DFT results

1. bare (0001) β-Si3N4, surface Si atom (bonded to 3 N, and to O of the adsorbate; 0.2 Å below the adsorbate-free surface's top heavy atom) beside intact adsorbed CO, coverage 0.67 per nm²: r2SCAN on r2SCAN+rVV10 geometries (remark: the surface is metastable, as it has a lower form) Bader charge on Si in the ground state 3.04 e, Bader charge on Si in the core-hole state, including the charge of the hole 2.87 e
2. alpha-quartz SiO2 [P3221], nitrogen on the oxygen site complexed with the sodium interstitial, charge 0, atom: Si with 1 N at 1.63 Å and 3 O at 1.65 Å, 1.6 Å from the defect: DFT-r2SCAN ground-state Bader charge of Si 3.21 e, Bader charge difference Δq of Si (defective minus pristine crystal) -0.05 e
3. adsorbate-free Si(100) with buckled Si-Si dimers in a p(2×2) arrangement, surface Si atom (bonded to 3 Si, and to O of the adsorbate; 0.3 Å below the adsorbate-free surface's top heavy atom) beside reacted SOCl2 (split into OS (on Si) and 2 × Cl (on Si)), coverage 0.85 per nm²: r2SCAN on r2SCAN+rVV10 geometries (remark: other products may be lower) Bader charge on Si in the ground state 0.77 e, Bader charge on Si in the core-hole state, including the charge of the hole -0.24 e